Simulation summary

We ran vdW-DF2 on Mg$_4$Se$_3$O (space group #221) (remark: doubtful: the cell and its end members may not have kept one structure) and found that its mixing energy relative to MgO and MgSe in the Fm$\bar{3}$m structure is 345.1 meV per atom.